DFT results

Calculations on AlAu6Y2 [C2/m] with MACE-MPA-0 (machine-learned potential) yield a volume of 21 Å³/atom.
With PBEsol, we obtain for Mn2FeIr2CoGa2 [P-4m2] a density of 12.47 g/cm³, a mean distance to the nearest neighbour of 2.526 Å, a lattice constant a of 4.136 Å, a lattice constant c of 5.828 Å and a mean distance from the Mn site to its 8 nearest neighbours of 2.530 Å.